Compound, Symmetry, System, Method, Remark, Result
Cs2KMoBrF5, I4mm, +3% biaxial strain in the (001) plane, CHGNet 0.3.0+D3(BJ) (machine-learned potential), without LO-TO splitting, highest zone-center phonon 471 cm⁻¹
NiS, Fm-3m, -, PET-OMAD-S (machine-learned potential), -, shear modulus (Hill average) 43.68 GPa; Young's modulus (Hill average) 119.9 GPa; energy relative to the R3m structure 158.1 meV/atom; Poisson's ratio (Hill average) 0.373; longitudinal speed of sound in a polycrystal 5.990 km/s; transverse speed of sound in a polycrystal 2.698 km/s
D0a NbNi3, -, -, DFT (PBEsol), without LO-TO splitting, highest zone-center phonon 271 cm⁻¹
BiO8Sb3, "C2, No. 5", "ε_biax = +3% in the (001) plane, all other strains zero", B3LYP, -, calculated smallest direct gap 3.959 eV